DFT results

| crystal | symmetry | system | method | remark | surface formation energy with respect to the bulk and H$_2$ molecules [J/m^2] |
|---|---|---|---|---|---|
| rhombohedral SiGe | No. 166 | (11$\bar{2}$0)-oriented surface, hydrogen-terminated film, 5.9 Å thick | PBE | - | 0.230 |
| trigonal Ge$_3$Sn | No. 164 | (10$\bar{1}$0)-oriented surface, hydrogen-terminated film, 3.6 Å thick | PBE | doubtful: it includes the strain energy of another functional's geometry | 0.305 |